Simulation summary

Formula; Space group; Case; Theory; Remark; me* [m0]
Na2 Ni1 O4 Pb1; P2/m, #10; -; DFT (r2SCAN); -; 0.39
Mg1 Na4 Se6 Si2; C2, #5; -3% strain applied along the [100] axis; DFT (PBEsol); doubtful; 0.72
C30H12S4; P-1; -; HSE06+D3(BJ); doubtful; 1.91
C2 N2 S3; Pnma, #62; under an applied pressure of 2 GPa; rev-vdW-DF2; -; 0.76
2H-WSe2; P63/mmc; +1.12% shear strain between [11-20] and [1-100]; DFT (r2SCAN); doubtful; 0.51
Ag2 Hf1 Se3; C2/m, #12; under an applied pressure of 2 GPa; DFT (PBEsol); doubtful; 1.78
Ca₂CN₂H₂; P-3m1, #164; -; GLLB-SC; -; 0.89
Mg3Cd3SSe5; P3m1; -; DFT (r2SCAN); -; 0.18